* amorphous Zr35Te65 oxide: r2SCAN with HSE06's shift (remark: a learned potential made the glass) calculated Tauc band gap 3.92 eV, real part of the refractive index at 633 nm 2.134
* hafnium lanthanum oxynitride glass (La/(Hf+La) = 0.42, N/(N+O) = 0.09): r2SCAN with HSE06's shift (remark: a learned potential made the glass) calculated Tauc band gap 4.30 eV, real part of the refractive index at 633 nm 2.137
* Hf0.44Ti0.37La0.19O1.9 glass: DFT-r2SCAN (remark: a learned potential made the glass) total dielectric constant (electronic + ionic) 21.7
* amorphous Ge18Te49Se33: r2SCAN+rVV10 (remark: a learned potential made the glass) mass density (ρ) 4.975 g/cm^3, Young's modulus E 16.7 GPa, average coordination number Z 2.46, mean bond distance 2.577 Å, energy of formation from the elements -0.0264 eV atom⁻¹
* Nb0.25Te0.75O2.12 glass: DFT-r2SCAN (remark: a learned potential made the glass) total dielectric constant (electronic + ionic) 25.3
* As0.2Te0.53S0.27 glass: r2SCAN+rVV10 (remark: a learned potential made the glass) mass density (ρ) 4.797 g/cm^3, Young's modulus E 18.7 GPa, average coordination number Z 2.31, mean bond distance 2.564 Å, energy of formation from the elements 0.0517 eV atom⁻¹
* Hf0.37La0.31Al0.25Si0.07O1.72 glass: r2SCAN with HSE06's shift (remark: a learned potential made the glass) calculated Tauc band gap 5.82 eV, real part of the refractive index at 633 nm 1.931
* Sn0.52Zn0.25Zr0.13W0.1O1.85 glass: DFT-r2SCAN (remark: a learned potential made the glass) total dielectric constant (electronic + ionic) 15.9
* Zr0.46La0.28Al0.26O1.73 glass: DFT-r2SCAN (remark: a learned potential made the glass) total dielectric constant (electronic + ionic) 19.7
* Al0.63Mg0.37O1.32 glass: r2SCAN+rVV10 (remark: a learned potential made the glass) mass density (ρ) 3.002 g/cm^3, Young's modulus E 134 GPa, mean number of nearest neighbours around a cation 4.52, mean bond distance 1.884 Å, energy of formation from the elements -3.12 eV atom⁻¹
* Si0.67Ti0.2Li0.13O1.81 glass: r2SCAN+rVV10 (remark: a learned potential made the glass) mass density (ρ) 2.492 g/cm^3, Young's modulus E 62.1 GPa, mean number of nearest neighbours around a cation 4.11, mean bond distance 1.721 Å, energy of formation from the elements -2.97 eV atom⁻¹
* Ge0.115As0.24Sb0.23S0.415 glass: DFT-HSE06 (remark: a learned potential made the glass) calculated bandgap energy with band tails omitted 1.91 eV
* Ge0.25As0.14Te0.33Se0.28 glass: r2SCAN with HSE06's shift (remark: a learned potential made the glass) real part of the refractive index at 1550 nm 3.376
* Ga0.08In0.07As0.48Se0.37 glass: r2SCAN with HSE06's shift (remark: a learned potential made the glass) real part of the refractive index at 1550 nm 3.284
* Co0.7Ta0.18B0.12 glass: DFT-r2SCAN (remark: a learned potential made the glass) mass density (ρ) 10.96 g/cm^3, average coordination number Z 12.1, mean bond distance 2.523 Å, energy of formation from the elements 0.000731 eV atom⁻¹
* W0.51Y0.2Al0.12P0.17 glass: DFT-r2SCAN (remark: a learned potential made the glass) mass density (ρ) 10.66 g/cm^3, average coordination number Z 11.6, mean bond distance 2.948 Å, energy of formation from the elements -0.141 eV atom⁻¹